DFT results

compound, symmetry, theory, spontaneous polarization [μC/cm²]
Ag4B9Se9, P-1, r²SCAN, 0.0